Q: What does r2SCAN+rVV10 give for amorphous B49Al26Si25 oxide (remark: a learned potential made the glass)?
A: The gravimetric density is 2.205 g/cm3, the Young modulus is 53.2 GPa, the average cation coordination is 3.61, the bond length averaged over all bonds is 1.569 Å and the formation energy is -2.79 eV/atom.

Q: What does r2SCAN+rVV10 give for amorphous SiBOxNy (Si:B = 54:46, O:N = 75:25) (remark: a learned potential made the glass)?
A: The gravimetric density is 2.169 g/cm3, the Young modulus is 68.7 GPa, the average cation coordination is 3.49, the bond length averaged over all bonds is 1.555 Å and the formation energy is -2.25 eV/atom.

Q: What does r2SCAN+rVV10 give for amorphous Si0.58B0.35Al0.07O1.79 (remark: a learned potential made the glass)?
A: The gravimetric density is 2.186 g/cm3, the Young modulus is 50.4 GPa, the average cation coordination is 3.65, the bond length averaged over all bonds is 1.555 Å and the formation energy is -2.84 eV/atom.

Q: What does r2SCAN+rVV10 give for amorphous AlMgZrSiOxNy (Al:Mg:Zr:Si = 50:25:16:9, O:N = 85:15) (remark: a learned potential made the glass)?
A: The gravimetric density is 3.502 g/cm3, the Young modulus is 136 GPa, the average cation coordination is 4.68, the bond length averaged over all bonds is 1.922 Å and the formation energy is -2.89 eV/atom.

Q: What does r2SCAN+rVV10 give for amorphous Si0.73La0.15B0.12O1.865 (remark: a learned potential made the glass)?
A: The gravimetric density is 2.957 g/cm3, the Young modulus is 59.0 GPa, the average cation coordination is 4.25, the bond length averaged over all bonds is 1.801 Å and the formation energy is -3.03 eV/atom.

Task: estimate the a learned potential result for amorphous Ge0.225Sb0.13Se0.645.
Answer: specific mass 4.372 g/cm3, number of atoms per unit volume 31.68 atoms/nm³ and MCN 2.617

Q: What does r2SCAN+rVV10 give for amorphous B0.53Si0.26P0.11Li0.1O1.64 (remark: a learned potential made the glass)?
A: The gravimetric density is 2.155 g/cm3, the Young modulus is 47.2 GPa, the average cation coordination is 3.58, the bond length averaged over all bonds is 1.548 Å and the formation energy is -2.62 eV/atom.

Task: estimate the r2SCAN result for amorphous Ni0.54Zr0.19N0.27 (remark: a learned potential made the glass).
Answer: gravimetric density 7.423 g/cm3, average coordination number Z 9.60, bond length averaged over all bonds 2.478 Å and formation energy -0.494 eV/atom

Task: estimate the r2SCAN+rVV10 result for amorphous Al0.4Hf0.33Sc0.27O1.665 (remark: a learned potential made the glass).
Answer: gravimetric density 5.893 g/cm3, Young modulus 152 GPa, average cation coordination 5.62, bond length averaged over all bonds 2.016 Å and formation energy -3.56 eV/atom

Task: estimate the r2SCAN+rVV10 result for amorphous Sn52Zn43In5 oxide (remark: a learned potential made the glass).
Answer: gravimetric density 6.247 g/cm3, Young modulus 108 GPa, average cation coordination 5.18, bond length averaged over all bonds 2.044 Å and formation energy -1.69 eV/atom

Q: What does r2SCAN+rVV10 give for amorphous Sn0.63Al0.37O1.815 (remark: a learned potential made the glass)?
A: The gravimetric density is 5.582 g/cm3, the Young modulus is 137 GPa, the average cation coordination is 5.45, the bond length averaged over all bonds is 1.987 Å and the formation energy is -2.22 eV/atom.

Q: What does r2SCAN+rVV10 give for amorphous Ge0.16As0.26Se0.58 (remark: a learned potential made the glass)?
A: The gravimetric density is 4.316 g/cm3, the Young modulus is 15.7 GPa, the average coordination number Z is 2.58, the bond length averaged over all bonds is 2.410 Å and the formation energy is -0.108 eV/atom.

Task: estimate the r2SCAN+rVV10 result for amorphous Ta0.48Hf0.29Ba0.23O2.01 (remark: a learned potential made the glass).
Answer: gravimetric density 7.609 g/cm3, Young modulus 89.6 GPa, average cation coordination 6.48, bond length averaged over all bonds 2.261 Å and formation energy -3.33 eV/atom

Task: estimate the r2SCAN+rVV10 result for amorphous As0.07Sb0.23Te0.41S0.29 (remark: a learned potential made the glass).
Answer: gravimetric density 5.003 g/cm3, Young modulus 19.8 GPa, average coordination number Z 2.44, bond length averaged over all bonds 2.644 Å and formation energy -0.0434 eV/atom

Q: What does r2SCAN+rVV10 give for amorphous SiOxNy (O:N = 65:35) (remark: a learned potential made the glass)?
A: The gravimetric density is 2.569 g/cm3, the Young modulus is 127 GPa, the average cation coordination is 3.99, the bond length averaged over all bonds is 1.674 Å and the formation energy is -2.18 eV/atom.

Q: What does r2SCAN give for amorphous Fe0.65Nb0.2Si0.15 (remark: a learned potential made the glass)?
A: The gravimetric density is 7.485 g/cm3, the average coordination number Z is 12.5, the bond length averaged over all bonds is 2.656 Å and the formation energy is -0.0390 eV/atom.

Task: estimate the r2SCAN result for amorphous Fe53Ni24B18Al5 (remark: a learned potential made the glass).
Answer: gravimetric density 7.389 g/cm3, average coordination number Z 12.2, bond length averaged over all bonds 2.463 Å and formation energy -0.0349 eV/atom

Task: estimate the a learned potential result for amorphous Si84La16 oxide.
Answer: specific mass 2.850 g/cm3, number of atoms per unit volume 65.43 atoms/nm³ and mean coordination of the cations 4.383

Q: What does r2SCAN+rVV10 give for amorphous Ge0.16Se0.54S0.3 (remark: a learned potential made the glass)?
A: The gravimetric density is 3.532 g/cm3, the Young modulus is 11.4 GPa, the average coordination number Z is 2.32, the bond length averaged over all bonds is 2.296 Å and the formation energy is -0.0668 eV/atom.

Task: estimate the r2SCAN+rVV10 result for amorphous Si54Al26La14B6 oxynitride with 45% N (remark: a learned potential made the glass).
Answer: gravimetric density 3.470 g/cm3, Young modulus 132 GPa, average cation coordination 4.39, bond length averaged over all bonds 1.910 Å and formation energy -2.23 eV/atom

Task: estimate the r2SCAN+rVV10 result for amorphous Ba0.36Zr0.34Hf0.3O1.64 (remark: a learned potential made the glass).
Answer: gravimetric density 6.363 g/cm3, Young modulus 85.4 GPa, average cation coordination 6.42, bond length averaged over all bonds 2.376 Å and formation energy -3.56 eV/atom

Task: estimate the r2SCAN+rVV10 result for amorphous Ge0.23As0.17Se0.6 (remark: a learned potential made the glass).
Answer: gravimetric density 4.240 g/cm3, Young modulus 16.5 GPa, average coordination number Z 2.62, bond length averaged over all bonds 2.401 Å and formation energy -0.140 eV/atom

Q: What does r2SCAN give for amorphous Fe0.47Co0.43Zr0.1 (remark: a learned potential made the glass)?
A: The gravimetric density is 8.020 g/cm3, the average coordination number Z is 12.7, the bond length averaged over all bonds is 2.622 Å and the formation energy is 0.00914 eV/atom.

Q: What does r2SCAN+rVV10 give for amorphous Hf0.7Sr0.19Zr0.11O1.81 (remark: a learned potential made the glass)?
A: The gravimetric density is 7.828 g/cm3, the Young modulus is 117 GPa, the average cation coordination is 6.33, the bond length averaged over all bonds is 2.208 Å and the formation energy is -3.67 eV/atom.